Simulation summary

Task: estimate the DD-PBE0 on HSE06 geometries result for Al on Zn's site next to a vacancy of Zn in wurtzite ZnO (P63mc) (charge 0, spin 1/2, about C1 symmetry, nucleus: Zn with 4 O at 1.94 to 2.00 Å, 2.0 Å from the atom with the most spin) (remark: the isotropic part lacks core polarization).
Answer: a_iso(⁶⁷Zn) -18.7 MHz and ⁶⁷Zn dipolar hyperfine coupling T (A∥ = a_iso + 2T) -1.82 MHz

Q: What does r²SCAN on HSE06 geometries give for the Si-vacancy pair (SiGa–VGa) in Ga1 In1 O4 Zn1 (P2/m, No. 10) (Ga and Zn ordered in rows, charge -1, spin 1/2, about C1 symmetry, nucleus: Zn with 4 O at 1.97 to 2.00 Å, 2.0 Å from the atom with the most spin) (remark: this charge is never the stable one; the isotropic part lacks core polarization)?
A: The a_iso(⁶⁷Zn) is -16.9 MHz and the ⁶⁷Zn dipolar hyperfine coupling T (A∥ = a_iso + 2T) is -2.14 MHz.